Si at the Σ13 (431)[-111] symmetric tilt grain boundary in bcc W, substituting for W, 3.91 solute atoms per nm²; r²SCAN (remark: the solute changed the boundary's structure); min. Si-W interatomic distance, d_min 2.47 Å; shortest silicon-silicon distance 2.74 Å; QTAIM (Bader) atomic charge of the Si solute -0.53 e; solute-induced expansion normal to the boundary (relative to the clean boundary) -0.19 Å